First-principles data

Formula  Symmetry  System  Functional  Result  lab value
MgH2O2  -  2D form  HSE06@PBE  calculated widest DOS gap near the Fermi level EF 4.941 eV; calculated highest occupied to lowest unoccupied eigenvalue gap 4.941 eV  -
Al4AsSb3  I-42m  neutral Sb-on-As antisite, 32-atom cell  HSE06@PBE  calculated widest DOS gap near the Fermi level EF 1.633 eV; calculated highest occupied to lowest unoccupied eigenvalue gap 1.633 eV  -
PZT 50/50  P4mm, No. 99  Bi_Ti, site fraction 1/4  PBEsol  calculated widest DOS gap near the Fermi level EF 0.908 eV; calculated highest occupied to lowest unoccupied eigenvalue gap 0.000 eV  -
Ga2Al2SiO8  C2/m, No. 12  neutral V_O (next to 2 Al and 1 Si), simulation box of 26 atoms  HSE06@PBE  calculated widest DOS gap near the Fermi level EF 2.690 eV; calculated highest occupied to lowest unoccupied eigenvalue gap 2.690 eV  -
Mg7ZnO8  C2/m, No. 12  neutral O_i, simulation box of 32 atoms  PBE0@PBE  calculated widest DOS gap near the Fermi level EF 6.065 eV; calculated highest occupied to lowest unoccupied eigenvalue gap 6.065 eV  -
Hf4SSe7  P1, No. 1  Te_Se (site 5 of 7), site fraction 1/14  PBE0@PBE  calculated widest DOS gap near the Fermi level EF 1.550 eV; calculated highest occupied to lowest unoccupied eigenvalue gap 1.550 eV  -
MgCdSSe  P3m1, No. 156  Sb_Mg, site fraction 1/9  B3LYP  calculated widest DOS gap near the Fermi level EF 1.769 eV; calculated highest occupied to lowest unoccupied eigenvalue gap 0.246 eV; total magnetic moment per cell 1 Bohr magnetons; maximum local spin moment 0.029 Bohr magnetons  -
Ga3AlAs4  P3m1  neutral Al-on-Ga antisite (site 2 of 3), 32-atom cell  HSE06@PBE  calculated widest DOS gap near the Fermi level EF 1.173 eV; calculated highest occupied to lowest unoccupied eigenvalue gap 1.173 eV  Ga0.75Al0.25As (alloy, F-43m): band gap = 1.81 eV (film, 300 K, direct, reflectivity)
GeSi2N4  Pm, No. 6  neutral V_N (site 7 of 8), simulation box of 28 atoms  PBE  calculated widest DOS gap near the Fermi level EF 0.868 eV; calculated highest occupied to lowest unoccupied eigenvalue gap 0.000 eV  -
Mg2SnGeO6  R3, No. 146  -  PBEsol  calculated widest DOS gap near the Fermi level EF 3.172 eV; calculated highest occupied to lowest unoccupied eigenvalue gap 3.172 eV  -
Bi2InSbTe6  -  2D form  HSE06  calculated widest DOS gap near the Fermi level EF 0.732 eV; calculated highest occupied to lowest unoccupied eigenvalue gap 0.732 eV  -
Pb4SSeTe2  P-1, No. 2  -  PBE  calculated widest DOS gap near the Fermi level EF 0.621 eV; calculated highest occupied to lowest unoccupied eigenvalue gap 0.621 eV  -